Computed values

CsKMo$_{3}$O$_{10}$ (P$\bar{1}$), (001) slab, top layer O, then Cs by r2SCAN => outer atoms move out from slab middle (O) -0.08 Å
Y$_{5}$Fe$_{2}$Te$_{2}$ (Cmcm), (021) slab, top layer Y, then Y and YTe by r²SCAN+rVV10 => outer atoms move out from slab middle (Y) -0.18 Å
La$_{3}$MnFeS$_{7}$ (P6$_{3}$), (11$\bar{2}$0) slab, top layer La, then LaS$_{2}$ by r2SCAN => outer atoms move out from slab middle (La) -0.41 Å
NaCl-type YSb, (111) slab, top layer half a plane of Sb, then Y by r²SCAN+rVV10 => outer atoms move out from slab middle (Sb) -0.03 Å
BaNi$_{2}$V$_{2}$O$_{8}$ (R$\bar{3}$), (01$\bar{1}$5) slab, top layer O, then 2 O by r²SCAN+U => outer atoms move out from slab middle (O) -0.13 Å
ScCo2 (Fd-3m), (110) surface, ending in half a plane of Co over ScCo by r2SCAN => outer atoms move out from slab middle (Co) -0.21 Å
BiHfSbO$_{6}$ (P$\bar{3}$1c), (10$\bar{1}$2) slab, top layer 2 O, then O by r2SCAN => outer atoms move out from slab middle (O) -0.06 Å
La$_{2}$NiRh$_{2}$ (Cmce), (001) slab, top layer half a plane of Ni, then La by r2SCAN => outer atoms move out from slab middle (Ni) -0.88 Å
Ca$_{3}$Cu$_{4}$Si$_{4}$ (Immm), (010) slab, top layer Ca$_{3}$Cu$_{4}$Si$_{4}$, then Ca$_{3}$Cu$_{4}$Si$_{4}$ by r2SCAN => outer atoms move out from slab middle (Ca) -0.10 Å, outer atoms move out from slab middle (Si) 0.07 Å
NiPS$_{3}$ (C2/m), (11$\bar{2}$) slab, top layer S, then S, Ni, P and S by r²SCAN+rVV10 => outer atoms move out from slab middle (S) -0.08 Å
B2 YbTl, (111) slab, top layer half a plane of Tl, then Yb by r2SCAN => outer atoms move out from slab middle (Tl) -0.09 Å
Ba$_{7}$B$_{4}$S$_{13}$ (C2/c), (001) slab, top layer half a plane of S, then S by r²SCAN+rVV10 => outer atoms move out from slab middle (S) -0.11 Å